First-principles data

crystal  symmetry  system  functional  formation energy [eV/atom]  expt.
HfGa4C4  No. 164  -  DFT (r2SCAN)  0.11  -
ZrMo7  No. 229  -  DFT (r2SCAN)  0.00  -
ordered AgIn0.5Al0.5Se2  No. 82  -  r2SCAN+rVV10  -0.60  -
Tc2CoSn3  Cmmm  -  DFT (r2SCAN)  0.10  -
MgPt3O6  No. 65  -  DFT (r2SCAN)  -1.13  -
YCu2Si2  No. 139  -  DFT (r2SCAN)  -0.63  -
NbMnSi  No. 189  -  DFT (r2SCAN)  -0.60  -
alpha-As  -  -  r2SCAN+D4  0.00  As (yellow): formation enthalpy 3.53 kcal/mol (298 K, relative to gray As)
rhombohedral FeF3  No. 167  -  r2SCAN+U  -2.64  formation enthalpy -1041.8 kJ/mol (D0_12, 298 K)
Ti3C2  P-3m1  -  DFT (r2SCAN)  -0.85  -
DyAgO2  No. 166  -  DFT (r2SCAN)  -2.50  -
PdCd2In  No. 185  spin polarization neglected  DFT (r2SCAN)  -0.31  -